First-principles data

[RPA@PBEsol] CoCu (Pm-3m), at 10 GPa (remark: doubtful: it includes the strain energy of another functional's geometry): enthalpy relative to the P-3m1 structure = 236.0 meV/atom